{"formula": "InGaZnO4 in the amorphous state", "case": "O atom (neighbours Ga at 1.84 Å (which has 4 O), In at 2.17 Å (6 O), In at 2.21 Å (4 O); 2.61 Å from the defect) at an O vacancy (charge +1; the missing O was bonded to 3 In and 1 Ga; nearest metals In at 2.0 Å, In at 2.1 Å, In at 2.4 Å, Ga at 2.4 Å and Ga at 2.9 Å)", "xc": "DFT-r2SCAN", "remark": "a learned potential made the glass; this form is never the stable one in HSE06", "local s spin magnetization inside the PAW sphere [electrons]": 0.006, "p contribution to the atom's net spin in its projector augmented-wave (PAW) sphere [electrons]": 0.049}